Computed values

formula & symmetry & system & method & result & measured \\
\hline
Ta3AlC2 MAX phase (0001) surface & - & slab: large & r2SCAN meta-GGA & F adsorption energy (r2SCAN) -2.42 eV & - \\
Sc11GaAl12N24 & Pm & (12-1) surface & r2SCAN meta-GGA & surface energy 1.80 J/m2 & - \\
Ca6GeO8 & Fm-3m & (210) surface & r2SCAN meta-GGA & surface energy 1.11 J/m2 & - \\
B19 MoIr & Pmma & - & r2SCAN meta-GGA & heat of formation -0.34 eV atom⁻¹ & - \\
Sc3Sb2Se & C2/m & - & r2SCAN meta-GGA & G 46 GPa; elastic modulus 114 GPa & - \\
B8 barium oxide & - & - & HSE06 hybrid DFT & computed direct band gap 3.84 eV; computed energy gap including spin-orbit interaction 3.80 eV & BaO (NaCl type, Fm-3m): smallest direct gap 3.98 eV (single crystal, 2 K, direct gap at X point); BaO (rocksalt, Fm-3m): band gap 4.0 eV \\
CuAlSnSe4 (001) surface & I-4 & - & r2SCAN meta-GGA & surface energy 0.54 J/m2 & - \\
Sc8Se3S4 & C2/m & - & r²SCAN+rVV10 & elongation of the equilibrium crystal shape 1.01; Wulff shape flatness 1; surface energy weighted by Wulff facet area fractions 0.794 J/m2; formation energy ΔEf for a 5 nm crystallite -1.715 eV atom⁻¹; sphericity of the Wulff shape 0.81 & - \\